{"formula": "ordered Ge0.5Sn0.5Se0.125S0.125Te0.75", "sg": "#107", "xc": "LDA", "remark": "doubtful: it includes the strain energy of another functional's geometry", "mixing enthalpy with respect to P4mm Ge2Sn2STe3 and P4mm Ge2Sn2SeTe3 [meV atom⁻¹]": 0.645}